DFT results

InGaZnO$_{4}$ (amorphous, quench rate = 270 K/ps), O atom (bonded to 1 In, 1 Ga and 1 Zn; 2.82 Å from the defect) at an O vacancy (charge 0; the missing O was bonded to 2 In and 1 Zn; nearest metals Zn at 1.7 Å, In at 1.9 Å, In at 2.4 Å, Zn at 2.9 Å and Zn at 3.1 Å)
functional: LAK on r2SCAN geometries
remark: such values missed their lab check; a learned potential made the glass
¹⁷O C_Q: 4.89 MHz

quartz (silica) (#154), nearest-neighbor C$_\text{Si}$–N$_\text{O}$ pair, charge 0, spin 1/2, about C1 symmetry, nucleus: Si with 3 O at 1.61 to 1.62 Å and 1 N at 1.74 Å, 1.74 Å from the atom with the most spin
functional: PBEsol on HSE06 geometries
net spin within the atom's Voronoi cell: 0.011 electrons